r2SCANh run on iron pyrite (FeS₂), single point on the r2SCAN geometry finished: calculated direct band gap = 1.84 eV
optB86b-vdW run on C₄HgK₂N₄ (Fd3̄m) finished: calculated direct band gap = 5.88 eV
DFT-PBE run on Ag₂KS₃Sb (P1̄) finished: calculated direct band gap = 1.68 eV
r2SCANh run on α-ClIn finished: calculated direct band gap = 2.95 eV
PBE0 run on B1 ClNa finished: calculated direct band gap = 7.18 eV [measured: band gap = 8.8 eV (cubic)]
HSE06 with spin-orbit coupling run on rock-salt AgF (Fm3̄m), single point on the r2SCAN geometry finished: calculated direct band gap = 2.91 eV [measured: smallest direct gap = 4.63 eV (single crystal, direct transition at zone centre)]
r2SCANh run on CsGeSe₄Sm (P2₁2₁2₁) (remark: 4f levels left out) finished: calculated direct band gap = 2.73 eV [measured: band gap = 2.2 eV (orthorhombic)]
r2SCAN0 run on CdS₄Tm₂ (Fd3̄m) (remark: 4f levels left out) finished: calculated direct band gap = 3.11 eV [measured: band gap = 2.4 eV (spinel)]